DFT results

| crystal | symmetry | case | functional | remark | result |
|---|---|---|---|---|---|
| CoGaB₂O₆ | R-3 | ferromagnetic (0001) planes stacked antiferromagnetically | SOGGA11 | doubtful: it includes the strain energy of another functional's geometry | ΔE vs. the FM-initialized calculation -799.1 meV per Co atom |
| AgSn₂Sb | R-3m | P2/m-ordered, unlike-pair fraction 50% | r²SCAN | - | V/N 26.2 Å³ per atom |
| InAl₃P₄ | Amm2 | biaxial ε∥ = -1%, (100) plane | HSE | - | computed Eg (direct) 2.252 eV |
| HfIr₂Cu | P4/mmm | - | r²SCAN | - | θD^el 340.2 K |
| PtP | R-3m | biaxial ε∥ = -3%, (0001) plane | r²SCAN | - | V/N 17.4 Å³ per atom |
| Zr3TiO8 | P-43m | -2.4% biaxial strain in the (001) plane | GGA-PBEsol | - | computed Eg (direct) 3.451 eV |
| MgHgGe₂As₄ | I-4 | - | GAM | - | bulk elastic modulus 44 GPa |
| Hf₃Nb₃Pt₂ | Pmm2 | - | PET-OMat-S (machine-learned potential) | without LO-TO splitting | highest-frequency Γ mode without LO–TO splitting 270 1/cm |